Computed values

Within PW91, Ta5P6 (space group P63/mcm) (remark: doubtful: it includes the strain energy of another functional's geometry) is found to have a formation energy of -0.6 eV per atom. Within r2SCAN+D3(BJ), Ga3PAs2 (space group P63mc) (remark: doubtful: it includes the strain energy of another functional's geometry) is found to have a formation energy of -0.4 eV per atom. Within r2SCAN+D3(BJ), WMo3S6Se2 (space group Cm) is found to have a formation energy of -1.0 eV per atom. Within LDA, WMoN2 (space group P-3m1) (remark: doubtful: it includes the strain energy of another functional's geometry) is found to have a formation energy of -0.7 eV per atom. Within LDA, ordered Ga0.25Al0.75N (space group Pm) (38% unlike-species pairs, Pm ordering) (remark: doubtful: it includes the strain energy of another functional's geometry) is found to have a formation energy of -1.4 eV per atom. Zr3Mo3GaSn (space group R3) was studied in RPBE (remark: doubtful: it includes the strain energy of another functional's geometry), where its formation energy equals -0.1 eV per atom. SnSi2Ge3 (space group P3m1) was studied in PET-OMat-S (machine-learned potential), where its formation energy equals 0.1 eV per atom. ordered GaP0.5As0.5 (space group Ima2) was studied in PET-OMAD-S (machine-learned potential), where its formation energy equals -0.4 eV per atom. Within GGA-PBEsol, BAlN2 (space group P-4m2) is found to have a formation energy of -1.1 eV per atom. ZrMo3N4 (space group C2/m) was studied in GGA-PBEsol, where its formation energy equals -0.7 eV per atom. Within PET-OMat-S (machine-learned potential), HgZn3S2Te2 (space group P3m1) is found to have a formation energy of -0.4 eV per atom. Within PBE+D3(BJ), ordered AlP0.5As0.5 (space group R3m) (remark: doubtful: it includes the strain energy of another functional's geometry) is found to have a formation energy of -0.5 eV per atom. Cu2GaAlSe4 (space group I-4) was studied in PET-OMat-S+D3(BJ) (machine-learned potential), where its formation energy equals -0.5 eV per atom. Within revPBE, BaTi2SnO6 (space group P4/mmm) (remark: doubtful: it includes the strain energy of another functional's geometry) is found to have a formation energy of -2.5 eV per atom. VO2 (space group Pnma) was studied in LAK (remark: doubtful: it includes the strain energy of another functional's geometry), where its formation energy equals -2.7 eV per atom. In experiments on V2O4 (P21/c), the formation enthalpy is -344 kcal/mol, or -2.49 eV/atom (298 K). LuGaO3 (space group I4/mcm) was studied in SevenNet-0 (machine-learned potential), where its formation energy equals -2.6 eV per atom. Hf2InC MAX phase (space group P63/mmc) was studied in GGA-PBE, where its formation energy equals -0.7 eV per atom. Within r2SCAN+rVV10, Sn2S2SeTe (space group P3m1) (remark: doubtful: it includes the strain energy of another functional's geometry) is found to have a formation energy of -0.4 eV per atom. Within r²SCAN, L12 TiPt3 (space group Pm-3m) is found to have a formation energy of -0.9 eV per atom. Within LDA, La2AlRuSe6 (space group P4/mmm) is found to have a formation energy of -0.9 eV per atom. Pd3Ga2AlI2 (space group I-4m2) was studied in PBE+D3(BJ), where its formation energy equals -0.5 eV per atom. Within GGA-PBEsol, SiSn (space group P-6m2) is found to have a formation energy of 0.1 eV per atom. Within rev-vdW-DF2, WNbSe2Te2 (space group P3m1) is found to have a formation energy of -0.5 eV per atom. C7Si5 (space group C2) was studied in PET-MAD-S 1.6 (machine-learned potential), where its formation energy equals 0.3 eV per atom.